DFT results

compound	space group	system	theory	remark	frequency below which phonons contribute 50% of κL [THz]	phonon MFP at 50% thermal conductivity accumulation [nm]
3C-SiC	F-43m	Fe on Si's site, neutral, 1e20 defects/cm³, 300 K, relaxation-time approximation	PBEsol (partly with r2SCAN force constants) + T-matrix and Boltzmann transport	the same calculation in r2SCAN missed its lab check; may not be converged in the phonon mesh; from a small supercell, whose images affect the defect strongly	3.4	940
C	Fd-3m	Er on C's site, charge -1, no free-carrier scattering, 1e20 defects/cm³, 300 K, relaxation-time approximation	PBEsol (partly with r2SCAN force constants) + T-matrix and Boltzmann transport	the same calculation in r2SCAN missed its lab check on dopants that give free carriers; from a small supercell, whose images affect the defect strongly	12	100